Task: estimate the PBEsol on HSE06 geometries result for the Cr$_{Ti}$ defect in anatase titania in I4$_1$/amd (charge +1, spin 1/2, about Cs symmetry, nucleus: Ti with 6 O at 1.87 to 2.02 Å, 3.0 Å from the atom with the most spin, mean of 2 alike) (remark: hardly checked against measurements for such a metal).
Answer: A$_{iso}$(⁴⁷Ti) -7.81 MHz and ⁴⁷Ti anisotropic hyperfine coupling b (A∥ = a + 2b) -0.70 MHz